Simulation summary

We ran HSE on rhombohedral Ba2BiSbO6 and found that its calculated minimum direct band gap is 3.97 eV.
We ran r²SCAN+U on Li2NiMnO4 (P2/m) and found that its calculated electronic band gap is 1.04 eV.
When Ba2Sr4N3H3 (C2/m) is calculated with r²SCAN, the ε_∞ (r2SCAN) is 5.53.
When LaTiSbO6 (P312) is calculated with r²SCAN, the crystal density is 5.48 g cm⁻³, the signed distance to the hull of all other phases (positive above) is 8 meV per atom and the cohesive energy E_c is 5.98 eV atom⁻¹.
We ran HSE on Ba2HfSnO6 (P4/mmm) and found that its net spin moment is 0.00 μB per atom.
When Mg4AuHg (Pmc21) is calculated with r²SCAN, for the best-conducting or the mean polarisation, the first plasmon energy E_p (best-conducting or mean polarisation) is 10.57 eV.
We ran GGA-PBEsol on ZrGeSb (Pnma) and found that its net spin moment is 0.00 μB per atom.
When brannerite-type zinc metavanadate (C2/m) is calculated with r²SCAN+rVV10, the crystal density is 4.51 g cm⁻³, the signed distance to the hull of all other phases (positive above) is -16 meV per atom and the cohesive energy E_c is 5.55 eV atom⁻¹. As measured, ZnV2O6 (C2) has a density of 4350 kg/m³.
We ran GGA-PBEsol on L21 ScNi2Ga and found that its calculated electronic band gap is 0.00 eV.
We ran r²SCAN on LuY3Te4 (Pm-3m) and found that its E_form is -1.44 eV atom⁻¹.
We ran r²SCAN on HoCuAl2 (R-3m) and found that its crystal density is 6.66 g cm⁻³, its signed distance to the hull of all other phases (positive above) is 18 meV per atom and its DOS(E_F) is 0.54 per eV per atom.
When NaNbCl6 (R3) is calculated with r²SCAN+rVV10, the E_form is -1.71 eV atom⁻¹.